Calculated properties

[r2SCAN shifted to the HSE06 gap] monoclinic EuYF5 [#15]: refractive index at 589 nm (at 15° from a) = 1.59, refractive index at 589 nm (at 12° from c) = 1.60, refractive index at 589 nm (along b) = 1.61
[r2SCAN shifted to the HSE06 gap] tetragonal Rb2ZnF5 [#123]: refractive index at 589 nm (across c) = 1.85, refractive index at 589 nm (along c) = 1.40